At the rev-vdW-DF2 level, CH adsorbed on N-precovered Ir(111) with 5.8 N atoms per nm² (1.03 nm² cell) shows an adsorbate net charge from Bader charge analysis of -0.23 e, a work function change upon adsorption, ΔΦ of -0.23 eV and a largest harmonic frequency of the adsorbed species of 3036 cm-1.
According to rev-vdW-DF2, CH4 adsorbed on Rh(211) precovered with 7.5 CH3 per nm² (1.07 nm² cell) has an adsorbate net charge from Bader charge analysis of -0.01 e, a work function change upon adsorption, ΔΦ of -0.01 eV and a largest harmonic frequency of the adsorbed species of 3058 cm-1.
According to rev-vdW-DF2, C2H5 adsorbed on Mo(110) precovered with 1.7 C6H6 per nm² (1.75 nm² cell) has an adsorbate net charge from Bader charge analysis of -0.54 e, a work function change upon adsorption, ΔΦ of -0.15 eV and a largest harmonic frequency of the adsorbed species of 3010 cm-1.
At the rev-vdW-DF2 level, CHCHCCH adsorbed on Al-terminated NiAl(100) shows an adsorbate net charge from Bader charge analysis of -3.47 e, a change in work function due to adsorption of one adsorbate per 1.0 nm² of -0.10 eV and a largest harmonic frequency of the adsorbed species of 2950 cm-1.
At the rev-vdW-DF2 level, Al(CH3CH(CH2)CH3)(iPr-amd) adsorbed on Al/Cu-terminated θ-CuAl2(101) (iPr-amd: N,N'-diisopropylacetamidinate) shows an adsorbate net charge from Bader charge analysis of 0.31 e, a change in work function due to adsorption of one adsorbate per 1.88 nm² of -0.95 eV and a largest harmonic frequency of the adsorbed species of 3058 cm-1.
According to r2SCAN+rVV10, O2 adsorbed on Ge(100)-(2×1), with one SH and one H on each dimer, and every SH on the same side of the row (coverage 0.78 per nm², intact) (remark: at best metastable, as a reacted form is lower in r2SCAN+rVV10) has a Q_Bader(adsorbate), net of -0.02 e, an E_vac(after adsorption) − E_vac(before adsorption) of -0.01 eV and an absolute value of the Hirshfeld magnetic moment on the adsorbate of 1.98 Bohr magnetons.
According to r2SCAN+rVV10, BF3 adsorbed on chlorinated rutile TiO2(110) with 2.6 terminal and 2.6 bridging Cl per nm² (coverage 0.87 per nm², intact) has a Q_Bader(adsorbate), net of 0.01 e and an E_vac(after adsorption) − E_vac(before adsorption) of 0.21 eV.
According to r2SCAN+rVV10, PH3 on the bare 4H-SiC(11-20) surface (coverage 0.93 per nm², intact) (remark: at best metastable, as a reacted form is lower in r2SCAN+rVV10) has a Q_Bader(adsorbate), net of 0.03 e and an E_vac(after adsorption) − E_vac(before adsorption) of -0.91 eV.
According to rev-vdW-DF2, C2H4 adsorbed on Al/Rh-terminated RhAl(110) precovered with 4.0 Al(CH3) per nm² (1.01 nm² cell) (remark: the layer rearranges into a lower form than its reference) has an adsorbate net charge from Bader charge analysis of -0.22 e, a work function change upon adsorption, ΔΦ of -0.19 eV and a largest harmonic frequency of the adsorbed species of 3080 cm-1.
According to rev-vdW-DF2, WO(C6H6)/W(110) (remark: an adsorbate's ring lies on the surface, and has nearly left its metal) has an adsorbate net charge from Bader charge analysis of -1.73 e, a change in work function due to adsorption of one adsorbate per 1.14 nm² of -0.86 eV and a largest harmonic frequency of the adsorbed species of 3074 cm-1.
According to r2SCAN+rVV10, SiH3(NMe2) adsorbed on diamond(111), with one H on each top C atom (coverage 1.14 per nm², intact) has a Q_Bader(adsorbate), net of -0.01 e and an E_vac(after adsorption) − E_vac(before adsorption) of -0.11 eV.
At the r2SCAN+rVV10 level, NH2 adsorbed on the clean IrO2(110) surface (coverage 0.83 per nm², intact) (remark: the thin slab distorts) shows a Q_Bader(adsorbate), net of -0.11 e, an adsorption-induced work function change of -0.40 eV and an absolute value of the Hirshfeld magnetic moment on the adsorbate of 0.39 Bohr magnetons.